At the DFT (r2SCAN) level, rhombohedral ZnGe$_{2}$Se in R3m, #160 shows a cell volume per atom of 23.0 A^3/atom.